Calculated properties

crystal & functional & remark & result \\
\hline
gas-phase reaction Si5H12 + H2O → Si(SiH3)3(OH) + SiH4 & PBE0-D3(BJ) & not checked against measurements; the barrier from the reactants' complex may be much higher & activation enthalpy at 298 K (one step, from separated reactants) 168.3 kJ/mol; activation entropy at 298 K and 1 bar (one step, from separated reactants) -135 J/(mol K) \\
gas-phase reaction GaH3 + H2S → GaH2(SH) + H2 & CCSD(T)//PBE0-D3(BJ) & not checked against measurements; the barrier from the reactants' complex may be much higher & activation enthalpy at 298 K (one step, from separated reactants) 35.9 kJ/mol \\
the gas-phase reaction SiCl3CH3 → SiCl2CH2 + HCl & CCSD(T)//PBE0-D3(BJ) & the same calculation in ωB97M-V missed its lab check on main-group barriers & activation enthalpy at 298 K (one step) 345.1 kJ/mol \\
gas-phase reaction CdEt2 → CdHEt + C2H4 & r2SCAN-D4//PBE0-D3(BJ) & not checked against measurements & activation enthalpy at 298 K (one step) 196.7 kJ/mol \\